First-principles data

Within DFT (r2SCAN), the (001) facet of orthorhombic AlNi3Y4 in Pmm2 (Y termination above Ni) is found to have a workfunction of 3.0 eV.
Within DFT (r2SCAN), the (001) facet of monoclinic potassium hydroxide in P21/c (H termination above O) is found to have a surface energy per unit area of 0.3 J m-2.
Within DFT (r2SCAN), the (111) facet of orthorhombic B6Rh8Sr3 in Fmmm (a half-occupied layer of Sr termination above Rh) is found to have an outward relaxation of surface Sr atoms relative to the slab center of 0.02 Å.
Si_i in 4H-silicon carbide in P63mc was studied in hybrid DFT (HSE06) (remark: further charges may be stable), where its (2+/4+) transition level above the valence band equals 1.18 eV, its (2+/4+) transition level below the conduction band equals 1.96 eV, its (0/2+) transition level above the valence band equals 2.49 eV and its (0/2+) transition level below the conduction band equals 0.65 eV.
Vac_Lu in triclinic GaLu5S9 in P-1 (site 2i at 0.25 0.49 0.01) was studied in r2SCAN with HSE06 band edges (remark: further charges may be stable), where its (2-/+) transition level above the valence band equals 0.94 eV, its (2-/+) transition level below the conduction band equals 1.82 eV, its (3-/2-) triple acceptor level above the valence band equals 1.16 eV and its (3-/2-) triple acceptor level below the conduction band equals 1.59 eV.
Within r2SCAN with HSE06 band edges, N on O's site in CaZnO2 in Pna21 (site 4a at 0.1 0.14 0.45) is found to have a number of unpaired electrons (q = +1) of 2, a number of unpaired electrons (q = 0) of 1 and a number of unpaired electrons (q = -1) of 0.00.
Within hybrid DFT (HSE06), the (210) facet of orthorhombic potassium difluorophosphate in Pnma (F termination above OF, from the bulk band edges) is found to have a VBM depth below vacuum of 8.6 eV.
The (11-21) facet of trigonal Ba3N8O6P6 in P-3 (N termination above P) was studied in DFT (r2SCAN), where its surface energy per unit area equals 0.9 J m-2.